At the LC-ωPBE-D3(BJ)/SMD//B3LYP-D4 with no outer waters level, the aqueous conversion of [WO2(C4H4O6)(OH)]⁻ (distorted octahedral, singlet, ligand bound by 1 alcohol O and 2 carboxyl O, protonated at alcohol O and carboxyl O) to [WO2(C4H4O6)(OH)]⁻ (trigonal bipyramidal, singlet, ligand bound by 1 alcohol O and 1 carboxyl O, protonated at alcohol O and carboxyl O) (ligand, in any protonation state: L-tartrate) (remark: not checked against measurements) shows a standard Gibbs energy difference (products − reactants) at 25 °C of -0.2 kJ mol⁻¹.

At the r2SCAN-D4/SMD//B3LYP-D4 with no outer waters level, the aqueous conversion of [Hf(C2H5NO2)(OH)2(H2O)3]²⁺ (distorted pentagonal bipyramidal, singlet, ligand bound by 2 carboxyl O, protonated at amine N) to [Hf(C2H5NO2)(OH)2(H2O)4]²⁺ (capped trigonal prismatic, singlet, ligand bound by 1 carboxyl O, protonated at amine N) (balanced by liquid water; ligand, in any protonation state: glycinate) (remark: not checked against measurements) shows a standard Gibbs energy difference (products − reactants) at 25 °C of 12.1 kJ mol⁻¹.

At the r2SCAN-D4/SMD//B3LYP-D4 with no outer waters level, the aqueous conversion of [Ba(C5H7O2)(H2O)7]⁺ (distorted tricapped trigonal prismatic, singlet, ligand bound by 2 carbonyl O) to [Ba(C5H7O2)(H2O)5]⁺ (capped octahedral, singlet, ligand bound by 2 carbonyl O) (balanced by liquid water; ligand, in any protonation state: acetylacetonate) (remark: not checked against measurements) shows a standard Gibbs energy difference (products − reactants) at 25 °C of 1.7 kJ mol⁻¹.

According to r2SCAN-D4/SMD//B3LYP-D4 with no outer waters, the aqueous conversion of [MoO3(C2H3O2)2(H2O)]²⁻ (distorted octahedral, singlet, ligand bound by 2 carboxyl O) to [MoO3(C2H3O2)2]²⁻ (octahedral, singlet, ligand bound by 3 carboxyl O) (balanced by liquid water; ligand, in any protonation state: acetate) (remark: not checked against measurements) has a standard Gibbs energy difference (products − reactants) at 25 °C of -1.1 kJ mol⁻¹.

According to LC-ωPBE-D3(BJ)/SMD//B3LYP-D4 with no outer waters, the aqueous conversion of [Cu(C3H2O4)2(H2O)]²⁻ (square pyramidal, doublet, ligand bound by 4 carboxyl O) to [Cu(C3H2O4)2]²⁻ (square planar, doublet, ligand bound by 4 carboxyl O) (balanced by liquid water; ligand, in any protonation state: malonate) (remark: not checked against measurements) has a standard Gibbs energy difference (products − reactants) at 25 °C of -4.5 kJ mol⁻¹.

According to ωB97M-V/SMD//B3LYP-D4 with 12 explicit outer waters and a learned potential's vibrations, the aqueous conversion of [TiO(C7H3NO4)(H2O)3] (pentagonal bipyramidal, singlet, ligand bound by 2 carboxyl O and 1 ring N) to [Ti(C7H3NO4)(OH)2(H2O)] (octahedral, singlet, ligand bound by 2 carboxyl O and 1 ring N) (balanced by liquid water; ligand, in any protonation state: dipicolinate) (remark: not checked against measurements; unsure by about 10 kJ/mol) has a standard Gibbs energy difference (products − reactants) at 25 °C of 12.0 kJ mol⁻¹.

According to PBE0-D3(BJ)/SMD//B3LYP-D4 with no outer waters, the aqueous conversion of [Zn(C4H5NO4)(H2O)3] (octahedral, singlet, ligand bound by 1 amine N and 2 carboxyl O) to [Zn(C4H5NO4)(H2O)4] (octahedral, singlet, ligand bound by 1 amine N and 1 carboxyl O) (balanced by liquid water; ligand, in any protonation state: iminodiacetate) (remark: not checked against measurements) has a standard Gibbs energy difference (products − reactants) at 25 °C of 31.7 kJ mol⁻¹.

According to r2SCAN-D4/SMD//B3LYP-D4 with no outer waters, the aqueous conversion of [Fe(H2PO2)(H2O)5]²⁺ (octahedral, sextet, ligand bound by 1 O) to [Fe(H3PO2)(OH)(H2O)4]²⁺ (octahedral, sextet, ligand bound by 1 O, protonated at O) (balanced by liquid water; ligand, in any protonation state: hypophosphite) (remark: not checked against measurements) has a standard Gibbs energy difference (products − reactants) at 25 °C of 2.2 kJ mol⁻¹.

According to r2SCAN-D4/SMD//B3LYP-D4 with no outer waters, the aqueous conversion of [Nb(O2)3(H2O)]⁻ (roughly capped octahedral, singlet, ligand bound by 6 O) to [Nb(HO2)(O2)2(OH)]⁻ (pentagonal pyramidal, singlet, ligand bound by 5 O, protonated at O) (balanced by liquid water; ligand, in any protonation state: peroxide) (remark: not checked against measurements) has a standard Gibbs energy difference (products − reactants) at 25 °C of 17.2 kJ mol⁻¹.

At the ωB97M-V/SMD//B3LYP-D4 with no outer waters level, the aqueous conversion of [Zn(HO2)2(H2O)3] (trigonal bipyramidal, singlet, ligand bound by 2 O, protonated at O ×2) to [Zn(HO2)(H2O2)(OH)(H2O)2] (trigonal bipyramidal, singlet, ligand bound by 1 O and 1 OH, protonated at O ×2 and coordinated O) (balanced by liquid water; ligand, in any protonation state: peroxide) (remark: not checked against measurements) shows a standard Gibbs energy difference (products − reactants) at 25 °C of -2.8 kJ mol⁻¹.

At the r2SCAN-D4/SMD//B3LYP-D4 with no outer waters level, the aqueous conversion of [Zr(C3H3O4)(OH)(H2O)5]²⁺ (dodecahedral, singlet, ligand bound by 2 carboxyl O, protonated at carboxyl O) to [Zr(C3H3O4)(OH)(H2O)5]²⁺ (capped octahedral, singlet, ligand bound by 1 carboxyl O, protonated at carboxyl O) (ligand, in any protonation state: malonate) (remark: not checked against measurements) shows a standard Gibbs energy difference (products − reactants) at 25 °C of 5.7 kJ mol⁻¹.

According to LC-ωPBE-D3(BJ)/SMD//B3LYP-D4 with no outer waters, the aqueous conversion of [ZnF(OH)(H2O)3] (trigonal bipyramidal, singlet) to [ZnF(OH)(H2O)2] (tetrahedral, singlet) (any H2O consumed or released counted as liquid water) (remark: not checked against measurements) has a standard Gibbs energy difference (products − reactants) at 25 °C of -10.4 kJ mol⁻¹.